Simulation summary

PBEsol gives Si: silicon with 3 C, 1 O and 1 H added, in charge state −1, structure 8a3379 an energy relative to the starting structure of -1.50 eV. PBEsol gives SiO2: α-quartz with 1 C and 3 N added, and 2 O removed, structure 8e41a5 an energy relative to the starting structure of -5.23 eV. r²SCAN gives HfO2: the (−111) surface of monoclinic HfO2 with 1 N, 1 O and 2 H added, structure ddb501 an energy relative to the starting structure of -0.15 eV. PBEsol gives ZrO2: monoclinic ZrO2 with 1 C, 1 N and 1 H added, and 1 O removed, structure cbaa3e an energy relative to the starting structure of -1.71 eV. PBEsol predicts that defective monolayer h-BN with 2 extra C, 1 extra Si, 1 missing B and 1 missing N (model 146187) has an energy relative to the starting structure of -3.03 eV. PBEsol gives AlN: AlN with 1 Ge, 1 O and 1 H added, and 1 Al and 2 N removed, structure 111e3f an energy relative to the starting structure of -0.90 eV. PBEsol gives MgO with 4 H added and 1 Mg removed (q = +2, structure 80667e) an energy relative to the starting structure of -0.12 eV. r²SCAN gives GaN: GaN with 1 F, 1 Mg and 2 H added, and 1 Ga and 1 N removed, in charge state +1, structure c75501 an energy relative to the starting structure of -2.62 eV. PBEsol predicts that In2O3: In2O3 with 1 N and 2 H added, in charge state −1, structure 7d0199 has an energy relative to the starting structure of -3.75 eV. PBEsol gives InSe: monolayer InSe with 2 O added and 1 Se removed, structure 9734fc an energy relative to the starting structure of -0.72 eV. PBEsol gives MoSe2: monolayer MoSe2 with 3 H added and 2 Se removed, structure 2d6da5 an energy relative to the starting structure of -3.21 eV. PBEsol predicts that Al2O3: α-Al2O3 with 1 Hf and 1 Mg added, and 3 Al removed, in charge state −1, structure 418f0e has an energy relative to the starting structure of 0.12 eV. PBEsol predicts that Ge: germanium with 1 B, 1 C and 1 H added, and 2 Ge removed, structure 2be6c8 has an energy relative to the starting structure of 0.70 eV. PBEsol predicts that TiN: the TiN(001) surface with 1 N, 1 O and 2 H added, structure 08a0b0 has an energy relative to the starting structure of -4.52 eV. PBEsol gives WSe2: monolayer WSe2 with 2 O added and 1 Se removed, structure 2ec58f an energy relative to the starting structure of -0.19 eV.